Within r2SCAN, IrLaO3 (space group No. 62) is found to have a lattice thermal conductivity in its best direction at 300 K by the Boltzmann equation in r2SCAN of 7.50 W/(m K).
Within phonons alone in r2SCAN, at 300 K, Al5Sr5Si (space group No. 187) is found to have a mean free path of electrons at 300 K in r2SCAN, with any correction for spin-orbit coupling of 5.7 nm and a phonon-limited resistivity at 300 K in r2SCAN, with any correction for spin-orbit coupling of 67.72 μΩ cm.